Calculated properties

When a surface Ga atom (bonded to 4 O, and to O of the adsorbate; 2.6 Å below the adsorbate-free surface's top heavy atom) beside intact adsorbed EtOH on amorphous InGaZnO$_4$ surface with OH at an areal density of 6.9 nm⁻² (surface concentration Γ = 0.86 nm⁻²) is calculated with r2SCAN+rVV10 (remark: one small patch, and a learned potential made the glass; the surface is metastable, as it has a lower form), the minimum bond distance r$_{min}$(Ga–O) is 1.84 Å, the d$_{max}$(Ga–O) is 1.94 Å and the bond length between surface Ga and adsorbate O is 2.19 Å.
We ran HSE06 on (Zr_WV_Se) pair in suspended monolayer 2H-WSe$_2$ (remark: the spin is unsure; such sites, shapes and spins missed their lab check) and found that its net spin magnetic moment (q = +1) is 3 μ_B and its net spin magnetic moment (q = 0) is 2 μ_B.
We ran harmonic transition-state theory on RPBE//rev-vdW-DF2 on HCHO* dissociation to CH$_2$* + O* at the (10-11) surface of ruthenium and found that its log10 of the forward rate coefficient in s⁻¹ at 200 °C is 6.4, its log10 of the forward rate coefficient in s⁻¹ at 300 °C is 7.6, its log10 of the forward rate coefficient in s⁻¹ at 400 °C is 8.5, its log10 of the backward rate constant in site⁻¹ s⁻¹ at 300 °C and unit coverages is -1.4 and its common logarithm of the reaction probability per molecule striking the surface from the gas at 300 °C is -1.0.
When an arsenic-for-magnesium substitution (AsMg) in rutile F$_2$Mg (space group P4$_2$/mnm, no. 136) is calculated with DD-RSH-CAM (remark: the host's gap may be too wide), the ε(+1/0) − E$_v$ is 9.05 eV, the donor ionization energy (+1/0) is 5.16 eV, the acceptor ionization energy (0/-1) is 10.54 eV, the E$_c$ − ε(0/-1) is 3.66 eV, the ε(-1/-2) − E$_v$ is 11.41 eV and the E$_c$ − ε(-1/-2) is 2.79 eV.
We ran CCSD(T)//ωB97X-D3(BJ) on dissociative electron ionisation of isolated CF$_2$CFCF$_2$ (products: C$_2$F$_3$, CF$_2$⁺, 2 e⁻) (parent molecule: pentafluoroallyl radical) (remark: not checked against measurements) and found that its thermochemical onset at 0 K is 14.56 eV.
We ran HSE06-D3(BJ)//r2SCAN+rVV10 on the reaction O-H* + IMe → O* and (IMe·H)* (IMe = 1,3-dimethylimidazol-2-ylidene) on model SiOCH: methylated a-SiO$_2$, 2.8 Si-CH$_3$ nm⁻², 1.4 OH nm⁻² (1.45 nm² of surface per supercell) (remark: r2SCAN+rVV10 missed its lab check on barriers; one patch of a glass that a learned potential made; the slab may have a lower form) and found that its E$_a$ from the adsorbed state is 0.01 eV and its E$_{TS}$ relative to the separated reactants is -1.30 eV.
We ran B2GP-PLYP-D3(BJ)//ωB97X-D3(BJ) on the gas-phase dissociative ionization e⁻ + SnCl3(acac) → SnCl3⁺ + acac + 2 e⁻ (acac: acetylacetonato) (remark: not checked against measurements) and found that its thermochemical onset at 0 K is 11.90 eV.
When pyridine adsorbed on a-HfO$_2$ slab with 6.7 surface OH per nm² (1.19 nm² of surface per supercell) is calculated with transition-state theory on r2SCAN+rVV10 (remark: not checked against measurements; one patch of a glass that a learned potential made), the k$_B$ T² d ln k$_{des}$/dT for molecular desorption at 250 °C is 1.24 eV, the log10 of the prefactor of molecular desorption in s⁻¹ at 250 °C is 17.0, the decadic logarithm of the molecular desorption rate constant in s⁻¹ at 150 °C is 2.2, the decadic logarithm of the molecular desorption rate constant in s⁻¹ at 250 °C is 5.1, the decadic logarithm of the molecular desorption rate constant in s⁻¹ at 350 °C is 7.0 and the decadic logarithm of the molecular desorption rate constant in s⁻¹ at 450 °C is 8.3.